First-principles data

r²SCAN+rVV10 predicts that defect chalcopyrite ZnGa2S4 has a volumetric mass density of 3.84 g/cm3, an energy above the convex hull of competing phases of -32 meV per atom and a cohesive energy (E_coh) of 3.74 eV/atom. Experimentally, it has a density of 3.8 g/cm³ (thiogallate).
DFT-r2SCAN gives Ca5CdO6 (C2/m) a volumetric mass density of 4.16 g/cm3, an energy above the convex hull of competing phases of 0 meV per atom and a cohesive energy (E_coh) of 5.27 eV/atom.
DFT-r2SCAN predicts that Sr2Pd2Bi (Immm) has a shear modulus μ of 21 GPa and a modulus of elasticity in tension of 55 GPa.
r²SCAN+rVV10 predicts that CuAu-I ordered InGaAs2 (P-4m2) has a volumetric mass density of 5.50 g/cm3, an energy above the convex hull of competing phases of 23 meV per atom and a cohesive energy (E_coh) of 3.33 eV/atom.
the study of doping limits (r²SCAN, against HSE06's band edges) gives La3Cu3Bi4 (I-43d) an n-type Fermi-level pinning position below the conduction band edge of 0.23 eV and a p-type doping limit above the VBM of -0.43 eV.
DFT-r2SCAN predicts that Fe64SnSi63 (Pm-3m) has an enthalpy of formation of -0.24 eV/atom.
DFT-r2SCAN gives Cu4CdGe2S7 (Cc) a shear modulus μ of 33 GPa and a modulus of elasticity in tension of 86 GPa.
r²SCAN+rVV10 predicts that U2NiSb4 (P-4m2) has a maximum local magnetic moment of 2.34 μB, a magnetisation μ_0M of 0.00 T, an abs(P(E_F)) of 0.00 % and a ferromagnetic stabilization energy relative to the lowest competing magnetic order of -63 meV per magnetic atom.